First-principles data

## ordered HfW₀.₅Mo₁.₅N₃ (P3m1), at 3 GPa
DFT-r2SCAN results
density of states within about 0.4 eV of the Fermi level: 0.381 states/eV per atom

## simple cubic Sn
DFT-PBE results
density of states within about 0.4 eV of the Fermi level: 0.607 states/eV per atom
highest zone-centre vibration of the computed cell: 118.3 cm⁻¹

## Ge9Sn2Si (Cm)
DFT (LDA) results
density of states within about 0.4 eV of the Fermi level: 0.056 states/eV per atom

## Ca3Fe2O6 (I4/mmm)
DFT (LDA) results
remark: doubtful
density of states within about 0.4 eV of the Fermi level: 0.473 states/eV per atom

## AlTa₃C₂ (P6₃/mmc), +1% uniaxial strain along [0001]
LAK results
density of states within about 0.4 eV of the Fermi level: 0.153 states/eV per atom

## NbTi₂CN₂ (Amm2), +1% biaxial strain in the (100) plane
DFT-PBEsol results
density of states within about 0.4 eV of the Fermi level: 0.378 states/eV per atom
energy relative to the unstrained cell: 4.294 meV/atom
mean in-plane stress, positive in tension: 7.075 GPa

## AlB₂P₃ (P-3m1)
r2SCAN+D4 results
density of states within about 0.4 eV of the Fermi level: 0.230 states/eV per atom

## TaHfSi₂ (Pmm2), at 2.5 GPa
DFT-PBE results
density of states within about 0.4 eV of the Fermi level: 0.466 states/eV per atom